Computed values

vdW-DF2 run on IrSn2Pb2 (Pnc2) finished: V/N = 29.6 Å³/atom
HSE06 run on SnLa (P2_1/m) finished: bulk modulus B = 61 GPa
r2SCAN+SOC run on ZrSc3 (P-6m2), (11-20) surface plane, slab thickness = 6.5 Å finished: near-Fermi-level density of states (DOS, window half-width ≈ 0.2 eV) = 1.654 states/eV per atom
HSE06 run on Al2Pd4TiHf (P-6m2), Ge atom occupying an Al lattice site, 1-in-8 replacement finished: substitution energy = 0.37 eV